With r²SCAN with HSE06 band edges, we obtain for a V$_{Ge}$ center in alpha-Ge$_{3}$N$_{4}$ (equilibrated with the material's decomposition phases, lattice site 6c (0.09, 0.83, 0.3)) (remark: further charges may be stable) a formation energy with Fermi level in mid gap of 6.55 eV.

Calculations on a Cl$_{O}$ center in YBS$_{3}$O$_{12}$ in #15 (8f site at (0.15, 0.15, 0.32), most favorable growth conditions for the defect) with r²SCAN with HSE06 band edges (remark: further charges may be stable) yield a formation energy with Fermi level at valence band top (charge +1) of -0.55 eV and a formation energy with Fermi level at valence band top (charge -1) of 6.17 eV.

With r²SCAN+rVV10, we obtain for Ba$_{2}$RhCu in #194 a formation energy of -0.2 eV/atom.

Calculations on an O$_{i}$ center in X2-Y$_{2}$SiO$_{5}$ in #15 (optimal growth conditions for forming the defect) with r²SCAN with HSE06 band edges (remark: further charges may be stable) yield a formation energy with Fermi level in mid gap of 1.54 eV.

Calculations on the (110) KSi$_{2}$P$_{3}$ surface in #15 (2 P termination above 2 Si, from the bulk band edges) with r²SCAN yield an electron affinity of 3.6 eV.

With r²SCAN, we obtain for Co2InTb (100) in No. 51 (terminated by half a plane of Co over TbCoIn) an outer atoms move out from slab middle (Co) of -0.21 Å.

Calculations on a F$_{S}$ center in Mo$_{2}$Se$_{3}$S in #156 with HSE yield a transition level above valence band (+1/0) of 0.39 eV and a transition level below conduction band (+1/0) of 0.83 eV.

Calculations on the (100) β-CoB$_{4}$O$_{7}$ surface (O termination above B) with r²SCAN+U yield an outer atoms move out from slab middle (O) of 0.06 Å.

Calculations on the (110) Ti$_{2}$Co surface in #227 (Ti$_{2}$Co termination above Ti) with r²SCAN yield a work function of 3.9 eV.

With r²SCAN, we obtain for the (110) surface of Li4(O2)3 in Cc (ending in half a plane of Li over O) a work function of 5.3 eV.

Calculations on a Nd$_{Mg}$ center in Mg$_{2}$SnGeN$_{4}$ in #31 (Δμ from equilibrium with the host's decomposition products) with r²SCAN with HSE06 band edges yield a formation energy with Fermi level at valence band top (charge +1) of -0.22 eV and a formation energy with Fermi level at valence band top (charge 0) of 2.48 eV.

With r²SCAN+rVV10, we obtain for a neutral V$_{H}$ center in PHF$_{4}$ in #14 (hydrogen chemical potential at its upper limit) a unrelaxed formation energy of 1.77 eV and a change of net moment of 1 μB.